[r2SCAN] Cd4SeS3 in #139: electronic permittivity by r2SCAN = 8.21
[r2SCAN] HgSi6O12 in #36: electronic permittivity by r2SCAN = 2.41
[r2SCAN] InAl(BO3)2 in #5: electronic permittivity by r2SCAN = 3.28
[r2SCAN] BaSiF6 in #166: electronic permittivity by r2SCAN = 2.16